an isolated pair of neutral Mg and Rb atoms, lowest electronic state found, head-on collision, by centre-of-mass energy; scalar-relativistic Hartree-Fock (remark: not checked against measurements); distance of closest approach at 1 eV: 2.917 Å; distance of closest approach at 3 eV: 2.335 Å; distance of closest approach at 10 eV: 1.739 Å; distance of closest approach at 30 eV: 1.360 Å; distance of closest approach at 100 eV: 0.990 Å; distance of closest approach at 300 eV: 0.716 Å
neutral Li atom interacting with a neutral Ti atom in vacuum, head-on impact, CM-frame energies, lowest electronic state obtained; scalar-relativistic LDA (remark: not checked against measurements); distance of closest approach at 1000 eV: 0.253 Å; distance of closest approach at 3000 eV: 0.1384 Å